Calculated properties

We ran r²SCAN on r²SCAN+rVV10 geometries on one Xe atom in SiO$_{2}$ glass (remark: not checked against measurements; a learned potential made the glass) and found that its gas permeation barrier, taken as the maximum insertion energy along the easiest path through the glass with respect to the free gas (median of 5 supercells) is 2.82 eV and its median diffusion barrier over 5 cells (highest point on the lowest-barrier path through the glass, relative to the lowest-energy site) is 2.76 eV.

We ran LAK on r²SCAN geometries on an In atom (bonded to 5 O; 3.95 Å from the defect) at interstitial H (charge -1; as H on metal; nearest metals Ga at 1.6 Å, In at 2.2 Å, Zn at 3.5 Å, Zn at 3.8 Å and In at 4.0 Å) in low-density amorphous InGaZnO$_{4}$ (4.75 g/cm³) (remark: such values missed their lab check, which had only other elements; a learned potential made the glass; usually not the lowest form at this charge) and found that its ¹¹⁵In NQCC (C_Q) is 394 MHz.

When a Si atom (bonded to H and 3 C) of intact adsorbed SiHMe3 on hydroxylated m-HfO$_{2}$($\bar{1}$11) slab with 2.3 singly coordinated and 2.3 bridge-bonded OH groups per nm² of surface (coverage = 0.76/nm2) is calculated with HSE06 ΔSCF on r²SCAN+rVV10 geometries (remark: not checked against measurements), the core-level Si 2p3/2 binding-energy shift (relative to Si bonded to H and 3 C in gaseous SiHMe3) is -0.16 eV.

When tetrakis(tert-butoxo)hafnium adsorbed on a full inhibitor layer of 3-hexyne (bound by hexyne → C6H9* + ½ H2; 3.2 per nm²) on bare (0001) face of ruthenium (A = 1.57 nm² per cell) is calculated with transition-state theory on r²SCAN+rVV10 (remark: not checked against measurements; with estimated vibrations), the E$_{a}$(molecular desorption, 250 °C) in the Arrhenius rate law is 0.91 eV, the log10 A (s⁻¹), molecular desorption, 250 °C is 20.8, the log10 of the molecular desorption rate constant in s⁻¹ at 150 °C is 10.0 and the log10 of the molecular desorption rate constant in s⁻¹ at 250 °C is 12.1.